First-principles data

compound & case & method & remark & log10 of the rate of crossing the barrier in s⁻¹ (from the gas at 1 Torr, per free site, 25 °C) & log10 of the rate of crossing the barrier in s⁻¹ (from the gas at 1 Torr, per free site, 250 °C) & log10 of the rate of crossing the barrier in s⁻¹ (from the gas at 1 Torr, per free site, 600 °C) & log10 of the rate constant of crossing the barrier in s⁻¹ (from the adsorbed state, 25 °C) & log10 of the rate constant of crossing the barrier in s⁻¹ (from the adsorbed state, 250 °C) \\
\hline
amorphous SiO2 with 4.1 F per nm² & etch step (*O)2SiF2 + CH3F(g) → (*O)SiF3 + *OCH3 (CH3F breaking the Si-O back bond; once the site has reacted with 1 HF), at the Si that starts bonded to F at 1.56, F at 1.57, O at 1.60 and O at 1.60 Å, whose 1.60 Å bond breaks, 1.45 nm² cell & transition-state theory on HSE06-D3(BJ)//r2SCAN+rVV10 & r2SCAN+rVV10 missed its lab check on barriers; one patch of a glass that a learned potential made; one site of one small amorphous model; the surface is metastable, as it has a lower form & -38.4 & -21.2 & -11.8 & -31.7 & -13.1 \\